First-principles data

* vapor-phase elimination of atomic H from HC3N to give NCCC, parent molecule: cyanoacetylene: CCSD(T)//ωB97X-D3(BJ) (remark: not checked against measurements) bond dissociation energy at 0 K 5.80 eV